Simulation summary

Crystal	Symmetry	System	Functional	Remark	Result
FeSi-type RuSi	-	neutral antisite Si on the Ru sublattice, 32-atom host supercell, Si-rich regime	DFT (PBE)	doubtful: it includes the strain energy of another functional's geometry	formation energy 0.87 eV
CoCu	P6₃/mmc, No. 194	(101̄0) surface, d_slab = 6.4 Å	DFT (PBEsol)	-	density of states within about 0.2 eV of the Fermi level 0.951 states/eV per atom; spin polarisation near the Fermi level -65.24 %; largest spin moment on one atom 1.725 μB
ordered In₀.₃₇₅Al₀.₆₂₅P	Cm, No. 8	Ge substituting for Al (site 4 of 5), 1/10 substitution	DFT (PBEsol)	doubtful	substitution energy 1.73 eV
ordered Mo₀.₇₅W₀.₂₅S₂	-	two-dimensional crystal	DFT (PBE)	doubtful: it includes the strain energy of another functional's geometry	energy of mixing from MoS2 and WS2 as such sheets -2.192 meV/atom